Simulation summary

Task: estimate the r2SCAN+rVV10 result for antipolar Pbca ZrO2 co-doped with 6.25% Nb on the cation sublattice and 3.12% N on the anion sublattice (stress-free, Zr30Nb2O62N2 SQS supercell, one configuration).
Answer: effective number of nearest neighbors of N 2.8 and mean bond length around N 2.021 Å

Q: What does r2SCAN+rVV10 give for zinc blende GaN co-doped with 2.08% Li and 4.17% Hf on the cation sites (stress-free, Ga45Hf2LiN48 SQS supercell, one configuration)?
A: The effective number of nearest neighbors of N is 4.0 and the mean bond length around N is 1.951 Å.

Task: estimate the r2SCAN+rVV10 result for polar orthorhombic (Pca21) Hf0.5Zr0.5O2 with N on 3.12% of the anion sites and compensating vacancies on 1.56% of the O sites (+2% biaxial strain relative to the polar phase's (111) plane, lowest-energy orientation for this phase, one Hf16Zr16O61N2 SQS cell).
Answer: effective number of nearest neighbors of N 3.8 and mean bond length around N 2.138 Å

Task: estimate the r2SCAN+rVV10 result for (Zn, Sn)-codoped AlN in the rocksalt structure (8.33% and 8.33% of cation sites, respectively) (stress-free, Al40Zn4Sn4N48 SQS supercell, one configuration).
Answer: effective number of nearest neighbors of N 5.9 and mean bond length around N 2.050 Å

Task: estimate the r2SCAN+rVV10 result for zinc blende AlN co-doped with 25% Be and 25% Ge on the cation sites (stress-free, Al24Be12Ge12N48 SQS supercell, one configuration).
Answer: effective number of nearest neighbors of N 4.0 and mean bond length around N 1.856 Å